Computed values

Task: estimate the HSE06 hybrid DFT result for BaCuSe2 (P4/nmm).
Answer: calculated band gap 0.0 eV